DFT results

Sr₂CaMoO₆ (strontium calcium molybdenum oxide) (Pmmn, orthorhombic), (001) face, outermost layer a half layer of O, subsurface 2 Sr by r2SCAN meta-GGA -> occupied surface-state energy relative to the VBM 0.40 eV, isotropic part of the surface stress tensor (positive for tension) 0.3 N/m
metavariscite (AlPO₄·2H₂O), (001) face, outermost layer a half layer of H, subsurface O, H, O, O, PH, AlO, O, H, O and OH by r2SCAN meta-GGA -> occupied surface-state energy relative to the VBM 0.58 eV, isotropic part of the surface stress tensor (positive for tension) 1.1 N/m
ZnP₂N₄(101̄1) surface (R3̄, rhombohedral), outermost layer ZnN₃, subsurface PN by r2SCAN meta-GGA -> occupied surface-state energy relative to the VBM 0.93 eV, unoccupied surface-state position below the conduction band edge 1.88 eV, isotropic part of the surface stress tensor (positive for tension) -1.1 N/m
Y₂AlCrO₆ (yttrium aluminum chromium oxide) (P2₁/c, monoclinic), (010) face, outermost layer 2 O, subsurface Y by r²SCAN+U -> occupied surface-state energy relative to the VBM 0.30 eV, unoccupied surface-state position below the conduction band edge 1.10 eV, isotropic part of the surface stress tensor (positive for tension) 1.0 N/m
La₂Zr₂O₇ (lanthanum zirconium oxide) (C2/m, monoclinic), (010) face, outermost layer La, subsurface 2 O by r2SCAN meta-GGA -> occupied surface-state energy relative to the VBM 0.28 eV, unoccupied surface-state position below the conduction band edge 0.17 eV, isotropic part of the surface stress tensor (positive for tension) 0.6 N/m
Cs₄Re₆(CN)₄S₉(111̄) surface (P1̄, triclinic), outermost layer 2 N (out of CsN₂S₂), subsurface Cs (out of Cs₂S₂), 2 C, CsS₂ (out of Cs₂S₂), 2 S, 2 Re, CsS₂ (out of CsN₂S₂) and CsN₂S₂ by r²SCAN+rVV10 -> occupied surface-state energy relative to the VBM 0.23 eV, isotropic part of the surface stress tensor (positive for tension) 0.1 N/m
KZnBe₃F₉ (potassium zinc beryllium fluoride) (P6̄c2, hexagonal), (112̄0) face, outermost layer F, subsurface a half layer of Be₂F₄, F, Be and 4 F by r2SCAN meta-GGA -> occupied surface-state energy relative to the VBM 1.59 eV, unoccupied surface-state position below the conduction band edge 0.26 eV, isotropic part of the surface stress tensor (positive for tension) 0.3 N/m
Rb₃Ta(O₂)₄(001) surface (I4̄2m, tetragonal), outermost layer a half layer of Rb, subsurface 2 O by r2SCAN meta-GGA -> occupied surface-state energy relative to the VBM 0.13 eV, unoccupied surface-state position below the conduction band edge 0.16 eV, isotropic part of the surface stress tensor (positive for tension) 0.4 N/m
GaAl₇O₁₂ (gallium aluminum oxide) (R3̄, rhombohedral), (011̄2) face, outermost layer a half layer of O, subsurface 4 O and 4 Al by r2SCAN meta-GGA -> occupied surface-state energy relative to the VBM 2.29 eV, unoccupied surface-state position below the conduction band edge 1.67 eV, isotropic part of the surface stress tensor (positive for tension) 1.6 N/m
C₃H₄KN₇O(101̄) surface (P2₁, monoclinic), outermost layer a half layer of H, subsurface CN₂ by r²SCAN+rVV10 -> occupied surface-state energy relative to the VBM 0.27 eV, isotropic part of the surface stress tensor (positive for tension) 0.0 N/m
GeAs₄Se₇(101̄2) surface (P3̄m1, trigonal), outermost layer a half layer of GeSe, subsurface AsSe by r²SCAN+rVV10 -> occupied surface-state energy relative to the VBM 0.13 eV, isotropic part of the surface stress tensor (positive for tension) -0.3 N/m
MgFeAlO4 (P4122), (110) surface, ending in half a plane of Mg over FeAlO3 by r²SCAN+U -> occupied surface-state energy relative to the VBM 0.68 eV, isotropic part of the surface stress tensor (positive for tension) 1.4 N/m
ScInO3 (R-3), (01-12) surface, ending in 2 O over ScIn by r2SCAN meta-GGA -> occupied surface-state energy relative to the VBM 0.31 eV, unoccupied surface-state position below the conduction band edge 0.24 eV, isotropic part of the surface stress tensor (positive for tension) 0.3 N/m
CaZrO₃ (calcium zirconium oxide) (R3̄, rhombohedral), (011̄2) face, outermost layer O, subsurface O and Ca by r2SCAN meta-GGA -> occupied surface-state energy relative to the VBM 0.39 eV, unoccupied surface-state position below the conduction band edge 0.50 eV, isotropic part of the surface stress tensor (positive for tension) 0.1 N/m
MgGa₂F₆ (magnesium gallium fluoride) (C2/c, monoclinic), (311̄) face, outermost layer a half layer of F, subsurface F, a half layer of F and F by r2SCAN meta-GGA -> occupied surface-state energy relative to the VBM 0.27 eV, isotropic part of the surface stress tensor (positive for tension) 0.9 N/m
KB₅O₇(OH)₂·H₂O(110) surface (P2₁/c, monoclinic), outermost layer H, subsurface BO by r²SCAN+rVV10 -> occupied surface-state energy relative to the VBM 0.59 eV, unoccupied surface-state position below the conduction band edge 0.21 eV, isotropic part of the surface stress tensor (positive for tension) 0.1 N/m